{"formula": "Sc3Co6Cd2In", "sg": "C2/m", "xc": "DFT (PBEsol)", "remark": "doubtful: the cell and its end members may not have kept one structure", "ΔE_mix vs. P4/mmm ScCo2In and P4/mmm ScCo2Cd [meV/atom]": -1.764}